[optB88-vdW] Ba3Rh2BiO9 in P-3m1, neutral Rh vacancy, 30-atom cell (remark: doubtful: the moment doesn't fit the electron count, so bands are partly filled on this k-mesh): calculated gap between the highest occupied and lowest unoccupied levels = 0.000 eV
[DFT (LDA)] FeGa3 in P42/mnm, Mn substituting for Ga (3-fold site), 1 in 24: calculated gap between the highest occupied and lowest unoccupied levels = 0.082 eV
[DFT (LDA)] GeSi5 in No. 21, neutral vacant Si site (site 1 of 7), supercell of 48 atoms: calculated gap between the highest occupied and lowest unoccupied levels = 0.000 eV
[DFT-PBEsol] In4P3Sb in R3m, neutral P vacancy (site 3 of 3), 32-atom cell (remark: doubtful: the moment doesn't fit the electron count, so bands are partly filled on this k-mesh): calculated gap between the highest occupied and lowest unoccupied levels = 0.000 eV
[DFT-HSE06] In3AlAs2Sb2 in P1, neutral In vacancy (site 1 of 3), 32-atom cell: calculated gap between the highest occupied and lowest unoccupied levels = 0.000 eV
[SG4] In4PAsSb2 in No. 38: calculated gap between the highest occupied and lowest unoccupied levels = 0.000 eV
[DFT-HSE06] Mn2CoAl in No. 216, W replacing Co, doped with 25% tungsten (remark: doubtful): calculated gap between the highest occupied and lowest unoccupied levels = 0.000 eV, total spin magnetic moment of the cell = 31 Bohr magnetons, maximum atom-resolved spin moment = 3.822 Bohr magnetons
[DFT-HSE06] In5GaAlP7 in No. 160, neutral Al-on-P antisite (site 3 of 7), supercell of 42 atoms: calculated gap between the highest occupied and lowest unoccupied levels = 0.000 eV
[DFT-PBEsol] In5GaP5Sb in No. 25, neutral vacant P site (site 4 of 5), supercell of 24 atoms: calculated gap between the highest occupied and lowest unoccupied levels = 0.000 eV
[DFT-HSE06] Y3MoO6 in No. 148, Ti replacing Y, doped with 16.7% titanium: calculated gap between the highest occupied and lowest unoccupied levels = 2.571 eV, total spin magnetic moment of the cell = 7 Bohr magnetons, maximum atom-resolved spin moment = 2.500 Bohr magnetons
[SCAN+rVV10] ordered Sn0.125Ge0.625Si0.25 in No. 38, neutral vacant Ge site (site 2 of 4), supercell of 32 atoms: calculated gap between the highest occupied and lowest unoccupied levels = 0.000 eV
[DFT-HSE06] ordered Mg0.125Cd0.875O in No. 156, Cu replacing Cd (site 2 of 3), 1-in-21 replacement: calculated gap between the highest occupied and lowest unoccupied levels = 1.281 eV, maximum atom-resolved spin moment = 0.778 Bohr magnetons
[DFT-PBEsol] SnGe5Te6 in Cm, In substituting for Ge (site 4 of 5), 1 in 15: calculated gap between the highest occupied and lowest unoccupied levels = 0.000 eV
[r2SCAN+rVV10] Ti3InN in Pm-3m, Si substituting for Ti, 1 in 24 (remark: doubtful: the moment doesn't fit the electron count, so bands are partly filled on this k-mesh): calculated gap between the highest occupied and lowest unoccupied levels = 0.000 eV
[vdW-DF2] titanium disulfide in No. 141, Pd replacing Ti, 1-in-8 replacement: calculated gap between the highest occupied and lowest unoccupied levels = 0.000 eV
[DD-r2SCANH] ThTa2O7 in P-1, neutral O vacancy (site 7 of 7), 40-atom cell: calculated gap between the highest occupied and lowest unoccupied levels = 2.654 eV